formula & symmetry & method & result \\
\hline
tetragonal NiAl4Sn & P4/mmm & hybrid DFT (HSE06) & calculated bandgap energy 0.0 eV \\
MgS2O6 & R3 & r2SCAN+D3(BJ) & E_form -1.7 eV atom⁻¹ \\